compound & symmetry & case & functional & remark & result \\
\hline
Ta5Cr4 & I4/mmm & -3% biaxial strain in the (110) plane, other dimensions held & r2SCAN meta-GGA & doubtful & elastic strain energy 46.14 meV/atom \\
Zr3MoCo2Cu2 & P4mm & - & r2SCAN meta-GGA & - & electronic density of states near the Fermi level (within about 0.2 eV) 0.614 states/eV per atom; G$_{VRH}$ 46.13 GPa; isotropic Young's modulus in the Voigt–Reuss–Hill (VRH) scheme 125.7 GPa; elastic stiffness c11 230.2 GPa; elastic stiffness c12 99.64 GPa; elastic stiffness c13 132.0 GPa \\
Pb$_3$ZnTe$_4$ & P$\bar{4}$3m, No. 215 & - & DFT (PBEsol) & - & mean atomic volume 41.0 Å³/atom \\
Ca$_3$Mg$_2$Cu$_2$P$_4$ & P$\bar{3}$m1, No. 164 & - & MACE-MPA-0+D3(BJ) (machine-learned potential) & - & lowest q = 0 optical phonon frequency ν$_{opt}$ (minus sign if imaginary) 82.98 cm⁻¹ \\